Simulation summary

Within r2SCAN meta-GGA, ScCrO3 in Pnma is found to have a computed band gap of 2.39 eV. CrAgAl2 in P4mm was studied in r2SCAN meta-GGA, where its formation energy equals -0.11 eV/atom. Within r2SCAN meta-GGA, Sb3 Sn1 Sr1 Y1 in Cmcm, orthorhombic is found to have a formation energy of -0.77 eV/atom. Within r2SCAN meta-GGA, Ga2Ge7 in Cmc21 is found to have a ρ of 5.27 g/cm^3, an energy relative to the most stable decomposition products of 48 meV per atom, a crystal binding energy relative to isolated atoms of 3.60 eV/atom and a DOS(E_F) of 0.24 per eV per atom. Cr1 Na1 Te2 (101̄0) in P6₃/mmc, hexagonal was studied in r2SCAN meta-GGA, where its surface energy per unit area equals 0.48 J/m². Hf3 S8 Sr2 (1 0 0) in C2/m, monoclinic was studied in r²SCAN+rVV10, where its ionization potential (IP) equals 6.75 eV. H6 Sr1 Ti2 in P6₃/mmc, hexagonal was studied in r2SCAN meta-GGA, where its magnetic moment per atom equals 0.00 μ_B/atom. Within r2SCAN meta-GGA, O12 Rh1 W3 Y1 in R3̄, rhombohedral is found to have a mean atomic volume of 19.5 Å³ per atom. Cr2 Ga1 Ti1 in Fm3̄m, cubic was studied in DFT (PBEsol), where its B_0 equals 147 GPa. In2 O1 in P3̄m1, trigonal was studied in r²SCAN+U, where its computed band gap equals 0.00 eV. Ca1 Cu3 O4 in Pm3̄n, cubic was studied in r²SCAN+DMFT at 600 K, where its relative DMFT spectral weight of the magnetic ions at the poorer gap edge (taken as 0 for no gap or a gap set by a wide band) equals 54 %. Within r2SCAN meta-GGA, Be2 F1 N1 O2 Si1 in P2₁/m, monoclinic is found to have a formation energy of -2.59 eV/atom. ZnAuF3 in Pmma was studied in r2SCAN meta-GGA, where its magnetic moment per atom equals 0.00 μ_B/atom. Ag4 Cd1 Fe2 O8 Sn1 in C2/m, monoclinic was studied in HSE06 hybrid DFT, where its computed band gap equals 1.83 eV. Within r²SCAN+rVV10, SnCF8 in P21/c is found to have a formation energy of -2.34 eV/atom. Within r²SCAN+rVV10, cubic perovskite RbPbCl₃ in Pm3̄m, cubic is found to have a mean atomic volume of 35.4 Å³ per atom.